Simulation summary

crystal & space group & case & functional & remark & result \\
\hline
atomic H coadsorbed with 1.2 preadsorbed C₆H₆ per nm² on Mo(321) & - & periodic surface cell of 1.67 square nanometres & optB88-vdW//rev-vdW-DF2 & the same calculation in rev-vdW-DF2 missed its lab check on clean surfaces; the clean surface's cell may differ in width & ΔE_ads relative to the clean surface (positive = weaker adsorption) -0.05 eV \\
alpha-GaN & - & point defect Ag(Ga), charge -1, spin 1/2, about C3v symmetry, nucleus: Ga with 4 N at 1.88 to 1.96 Å, 3.87 Å from the atom with the most spin, mean of 6 alike & r2SCAN on HSE06 geometries & the isotropic part lacks core polarization; in a test radical the isotropic part was over 25% off the all-electron value & gallium-69 contact hyperfine constant -8.89 MHz; b(⁶⁹Ga) (axial hf term, A∥ = a + 2b) 0.33 MHz \\
dissociation step *CH₃C(C)CH → *CH₃CCH + *C on the (110) facet of RuAl terminated by both Al and Ru & - & - & optB88-vdW//rev-vdW-DF2 & the same calculation in rev-vdW-DF2 missed its lab check & intrinsic activation energy of the surface step, from the adsorbed reactant 0.90 eV \\
low-density amorphous InGaZnO₄ (5.24 g/cm³) & - & O atom (bonded to 2 In, 1 Ga and 1 Zn; 2.93 Å from the defect) at an O vacancy (charge +2; the missing O was bonded to 1 In, 1 Ga and 1 Zn; nearest metals Ga at 2.4 Å, In at 2.5 Å, Zn at 2.6 Å, Ga at 2.8 Å and Zn at 3.3 Å) & r2SCAN & such values missed their lab check; a learned potential made the glass & nuclear quadrupole coupling constant C_Q of ¹⁷O 3.01 MHz; quadrupole asymmetry parameter η 0.38 \\
surface-fluorinated rutile-type SnO₂(110) with an areal F density of 9.3 nm⁻² & - & reaction Sn* + 4 F* + 3 SiBr4(g) → Sn vacancy + SnFBr3(g) + 3 SiFBr3(g) at a top Sn atom (originally bonded to 5 O and 1 F), in-plane supercell area: 1.29 nm2 & HSE06-D3(BJ)//r2SCAN+rVV10 & r2SCAN+rVV10 missed its lab check on which materials etch; sensitive to the slab's thickness & ΔE_overall per atom removed 2.53 eV \\
Al(dmap)(CH3) adsorbed on Al/Cu-terminated θ-CuAl2(101) & - & dmap: 1-dimethylamino-2-propoxide & rev-vdW-DF2 & - & q_Bader(ads) 0.36 e; ΔΦ (after minus before adsorption) at one adsorbate per 1.41 nm² -1.44 eV; highest harmonic vibrational frequency of the adsorbate 3054 1/cm \\
ZrSi₂ & Cmcm & O at a vacancy trap on the Si sublattice, energetically preferred Si site, 1 Si and 2 Zr around O, vacancy creation energy counted, O supplied by H₂O giving off H₂, removed Si transferred to its elemental reservoir & r2SCAN & not checked against measurements & solution energy without ZPE correction 0.77 eV; dissolution energy including zero-point vibrational energy 0.54 eV \\
O-vacancy–H complex near the interface of SiO₂ on the basal polar faces of 4H-SiC & - & 3.1 Å inside the amorphous SiO₂ layer from interface 1, which it forms with the Si face ((0001)) of 4H-SiC & TASK & one site in one model; a metastable level in HSE06; the passivant doesn't stay bonded at the defect; the same calculation in HSE06 missed its lab check & +3/+2 trap level above the valence band edge of 4H-SiC 0.24 eV \\
amorphous gallium zinc oxide with an atomic Ga:Zn ratio of 1:1 & - & Ga atom (bonded to 4 O; 3.68 Å from the defect) at an O vacancy holding one H (charge -1; as H on metal; the missing O was bonded to 2 Ga and 1 Zn; nearest metals Ga at 1.2 Å, Ga at 1.7 Å, Zn at 2.7 Å, Ga at 3.5 Å and Zn at 3.6 Å) & r2SCAN & not checked against measurements; a learned potential made the glass; metals trap two of the electrons; without the cell's charged background, about 0.2 eV higher per unit of positive charge; with the core hole its sign may differ & ΔE_B(Ga 1s, initial state) with respect to the pristine-film Ga average -0.03 eV; change in the atom's initial-state Ga 1s binding energy on introducing the defect -0.02 eV \\
periclase (MgO) & - & point defect Sc(Mg), charge 0, spin 1/2, about D4h symmetry, nucleus: O with 5 Mg at 2.02 to 2.11 Å and 1 Sc at 2.21 Å, 2.21 Å from the atom with the most spin, mean of 4 alike & DD-PBE0 on HSE06 geometries & - & ¹⁷O A_iso 1.04 MHz; axial component of the ¹⁷O hyperfine tensor, (A∥ − A_iso)/2 -4.32 MHz; ¹⁷O quadrupole coupling constant -0.76 MHz; Voronoi atomic spin population ρ 0.040 electrons \\
the transition state in the aqueous cleavage of the Ga-N bond of GaCl2(H2O)-NHGa(OH)2(H2O) (a cluster model of GaN) by OH⁻ & - & 3 further explicit waters, etchant at 1 mol/L, hydrolysis; at this point: Ga-N breaks & B3LYP-D4/C-PCM & - & Ga(central)–N(leaving) bond length 2.883 Å; modulus of the imaginary frequency ω_i 140 1/cm \\
fluorinated monoclinic ZrO2(-111), with 18.0 F per nm² & - & reaction Zr(acac)* + 3 F* → Zr vacancy + ZrF3(acac)(g) at a top Zr atom (originally bonded to 6 F; already out on the surface, 6.4 Å from its lattice site), in a rebuilt form of the surface, 1.33 nm² cell & ωB97M-V//r2SCAN+rVV10 & not checked against measurements; includes a rearrangement of the surface; the surface has many rebuilt forms, and lower ones may exist; the surface is metastable, as it has a lower form & energy to desorb the etch product 3.26 eV \\
AlN(0001) surface with three F atoms per four surface Al atoms & - & surface Al atom (bonded to 3 N and F; 1.8 Å below the adsorbate-free surface's top heavy atom; one of 2 alike) beside intact adsorbed HBr, adsorbed at a surface density of 1.00 × 10¹⁴ per cm² & r2SCAN ΔSCF on r2SCAN+rVV10 geometries & its lab check passed, but had no case like this; the slab has an unscreened polarization field; the slab's own field lowers the top's lines by roughly 0.55 eV against the substrate's; its calibration, in a metal, may not carry over; at best metastable, as a reacted form is lower; a bond of the surface opens & Al 2p3/2 core-level binding energy (CLBE, from the surface's pre-adsorption vacuum level, aligned to one measured peak) 80.94 eV \\
V_Si near the interface of Al₂O₃ on the 4H polytype of SiC, (0001) face & - & interface 1: Al₂O₃ on the (0001) Si-polar face of 4H-SiC, site 5.9 Å into the 4H-SiC, 4 C neighbours & HISS & one site in one model; the defect moves or rebonds away from this site; the same calculation in HSE06 missed its lab check & effective correlation energy U_eff at charge state +1 0.77 eV; effective correlation energy U_eff at charge state 0 -0.35 eV; effective correlation energy U_eff at charge state -1 0.83 eV \\
outward diffusion of O at the Ru(10-10) surface & - & the most weakly bound atom of an adsorbed layer of 4.3 O atoms/nm² (3 per cell), with the others left on the surface, from its most stable site up to 2.15 Å deep to that on the surface & r2SCAN+rVV10 on rescaled rev-vdW-DF2 geometries & not checked against measurements; the saddle leads to a state with another adatom moved & zero-point-exclusive overall barrier height 0.03 eV \\
diamond-cubic Ge & Fd-3m & B on Ge's site next to a vacancy of Ge, net spin 1 μB at charge 0 and 0 μB at charge -1 & HISS & the spin is unsure; a lower electronic state was found; the pair isn't bound at some charges; such values missed their lab check & ΔE_rel at q = 0, initial geometry q = -1 0.20 eV; Huang–Rhys factor on the q = 0 potential energy surface, starting from the q = -1 structure 17; ħΩ (charge 0, 0/-1 configuration coordinate) 12 meV; ΔE_rel at q = -1, initial geometry q = 0 0.22 eV; Huang–Rhys factor on the q = -1 potential energy surface, starting from the q = 0 structure 17; ħΩ (charge -1, 0/-1 configuration coordinate) 13 meV \\
pristine β-Ga₂O₃(010) & - & Si atom (in Cl4Si2; bonded to 2 Cl and Si, and to O of the surface; Si-Cl 2.05 to 2.09 Å, Si-Si 2.36 Å, Si-surface O 1.64 Å) of reacted Si2Cl6 (split into Cl4Si2 (on O) and 2 × Cl (on Ga)), adsorbed at a surface density of 0.73 × 10¹⁴ per cm² & r2SCAN ΔSCF on r2SCAN+rVV10 geometries & not checked against measurements; the surface is metastable, as it has a lower form; other products may be lower & BE(Si 2p3/2) − BE(Si 2p3/2, Si bonded to 3 Cl and Si in Si₂Cl₆ gas) -1.44 eV; initial-state contribution to the Si 2p3/2 core-level shift relative to Si bonded to 3 Cl and Si in gas-phase Si₂Cl₆ -0.54 eV; relaxation contribution to the Si 2p3/2 chemical shift, referenced to silicon bonded to 3 Cl and one Si in the free Si₂Cl₆ molecule -0.90 eV \\
amorphous oxide with a metal composition of In:Ga:Zn = 1:2:1 & - & O atom (bonded to 2 In and 1 Ga; 3.81 Å from the defect) at an O vacancy holding one H (charge -1; as H on metal; the missing O was bonded to 1 In and 2 Ga; nearest metals Ga at 1.9 Å, In at 2.0 Å, Ga at 2.5 Å, Zn at 2.7 Å and In at 3.1 Å) & r2SCAN & not checked against measurements; a learned potential made the glass; metals trap two of the electrons, and in HSE06 such forms are almost never as stable as charge +1; includes a lasting rearrangement of the glass; without the cell's charged background, about 0.2 eV higher per unit of positive charge; with the core hole its sign may differ & ΔE_B(O 1s, initial state) with respect to the pristine-film O average -0.20 eV; change in the atom's initial-state O 1s binding energy on introducing the defect -0.04 eV \\
hydroxylated wurtzite ZnO(0001), with 5.6 bridging OH per nm² & - & surface Zn atom (bonded to 4 O; 1.3 Å below the adsorbate-free surface's top heavy atom; Zn-O 1.96 to 2.02 Å; one of 2 alike) beside the adsorbed product of the step O-H* + O-GaMe2* → (O)2GaMe* + CH4 (earlier: GaMe3 binds at O-H and loses Me as CH4), coverage 0.92 per nm² & r2SCAN ΔSCF on r2SCAN+rVV10 geometries & its lab check passed, but had no case like this; the slab has an unscreened polarization field; the slab's own field lowers the top's lines by roughly 0.2 eV against the substrate's; its calibration, in a metal, may not carry over; the product may have lower forms & Zn 2p3/2 core-level binding energy (CLBE, from the surface's pre-adsorption vacuum level, aligned to one measured peak) 1023.94 eV \\
two-layer ZrSSe on SnSe₂ heterostructure in the AbC AcB stacking, with Se-Zr-S sequence from the bottom in the top layer & - & stacking notation starts at the bottom, capitals mark anions, common in-plane lattice imposed on the layers & LDA & not checked against measurements & vertical distance between the nearest atomic planes of adjacent layers 2.947 Å; Δφ (electrostatic potential in vacuum, above minus below) 127.3 mV; frequency of the shearing vibration between rigid layers 12.7 1/cm; out-of-plane rigid-layer mode frequency 32.9 1/cm \\
beta-SiC & - & Al(Si)-C(Si), 3C polytype, charge 0, spin 1/2, about Cs symmetry, nucleus: C with 4 C at 1.59 to 1.69 Å, part of the defect, 1.59 Å from the atom with the most spin & PBEsol on HSE06 geometries & - & isotropic ¹³C hyperfine coupling constant -9.73 MHz; b(¹³C) (where A∥ = a + 2b) 1.29 MHz; Voronoi atomic spin population ρ 0.005 electrons \\
β-Si₃N₄ & P6₃/m & C(Si)-Hf(Si), q = -1, S = 1/2, approximate Cs symmetry & HSE06 & - & combined contribution of all carbon atoms to the net spin magnetisation 0.63 electrons; combined contribution of all hafnium atoms to the net spin magnetisation 0.03 electrons; combined contribution of all nitrogen atoms to the net spin magnetisation 0.22 electrons; combined contribution of all silicon atoms to the net spin magnetisation 0.12 electrons \\
monoclinic HfO2 & P21/c & Ti on Hf's site next to Y on Hf's site, charge 0, spin 1/2, about C1 symmetry, nucleus: Hf with 7 O at 2.01 to 2.28 Å, 2.16 Å from the atom with the most spin & DD-PBE0 on HSE06 geometries & a lower, rearranged state exists & Voronoi atomic spin population ρ -0.005 electrons \\
amorphous Al₂O₃ with 7.2 OH/nm² & - & band of the bend of OH bonded to Al and Hf (one mode per cell) at the reacting site after the step O-H* + HfCl4 → O-HfCl3* + HCl, slab model with a cell area of 1.1 nm² & PBEsol & not checked against measurements; one small patch, and a learned potential made the glass; other bonds also changed, which the equation doesn't show; the product may have lower forms & infrared intensity per cell for polarization perpendicular to the surface 26 km/mol \\
near-interface V_O, amorphous Al₂O₃ on 1L MoS₂ & - & 3-coordinated site (all Al) in amorphous Al₂O₃, 1.5 Å away from interface 1 & HISS & one site in one model; shallow levels aren't counted; includes a wider rearrangement of the stack; a lower structure may be missing & charge state of lowest formation energy for E_F from E_v to E_c of monolayer MoS₂ 2 e \\
aqueous conversion of [Sn(NH3)(H2O)4]²⁺ (roughly square pyramidal, singlet) to [Sn(NH3)(H2O)3]²⁺ (seesaw, singlet) & - & balanced with H2O(l) & ωB97M-V/SMD//B3LYP-D4 with no outer waters & not checked against measurements & standard Gibbs energy change (ΔG°, 25 °C) -2.7 kJ mol⁻¹ \\
SiMe3(NMe2) adsorbed on a free monolayer of MoSe2 & - & molecular adsorption, coverage 0.66 nm⁻² & r2SCAN+rVV10 & - & total Bader charge summed over the adsorbate atoms, net of nuclear charge -0.01 e; vacuum energy level shift on adsorption -0.19 eV \\
initially bare Cu(110), then modified (added Cl: 5.6 per nm²) & - & recoil ejection of Cl from the surface, kick along the outward normal to the Cl atom, which has 2 Cl-Cu bonds to the surface and is outermost, 0.72 nm² cell at 0 K & RPBE on r2SCAN geometries & the same calculation in r2SCAN missed its lab check on differences between elements' cohesive energies & neutral Cl removal energy at frozen geometry 3.11 eV \\
zinc-blende GaAs & - & point defect Feᵢ, charge +2, spin 2, about C3v symmetry, nucleus: Ga with 4 As at 2.43 to 2.55 Å, 5.02 Å from the atom with the most spin, mean of 3 alike & PBEsol on HSE06 geometries & the isotropic part lacks core polarization & gallium-69 contact hyperfine constant 0.36 MHz; b(⁶⁹Ga) (axial hf term, A∥ = a + 2b) 1.92 MHz \\
amorphous oxide with a metal composition of In:Ga:Zn = 3:1:2 & - & O atom (neighbours Ga at 1.88 Å (which has 4 O), In at 2.08 Å (5 O), Zn at 2.16 Å (4 O), In at 2.28 Å (6 O); 2.06 Å from the defect) at an O vacancy (charge +2; the missing O was bonded to 1 In, 1 Ga and 1 Zn; nearest metals Zn at 1.8 Å, Ga at 2.0 Å, In at 2.6 Å, In at 3.3 Å and In at 3.4 Å) & HSE06 on r2SCAN geometries & such values missed their lab check; a learned potential made the glass; the structure isn't a minimum in HSE06 & nuclear quadrupole coupling constant C_Q of ¹⁷O 3.58 MHz; quadrupole asymmetry parameter η 0.76 \\
cubic Y₂O₃ & Ia3̄ & point defect Ni(Y), Y site with O coordination number 6 and average bond distance 2.28 Å, supercell moment 2 μB for charge -1, 1 μB for charge -2, metastable atomic arrangement for charge -2 & HISS & a lower electronic state was found; such values missed their lab check & ΔE_rel at q = -1, initial geometry q = -2 1.96 eV; ΔE_rel at q = -2, initial geometry q = -1 1.84 eV \\
Ni(dmap) adsorbed on Al-terminated NiAl(100) & - & dmap: 1-dimethylamino-2-propoxide & rev-vdW-DF2 & - & shortest interfacial Ni–Al bond, adsorbate Ni to surface Al 2.36 Å; shortest Ni(adsorbate)–Ni(surface) bond length 2.63 Å; shortest interfacial O–Al bond, adsorbate O to surface Al 1.90 Å; longest C-C bond length in the adsorbate 1.53 Å; adsorbate C–O bond length 1.44 Å; adsorbate Ni–N bond length 2.02 Å \\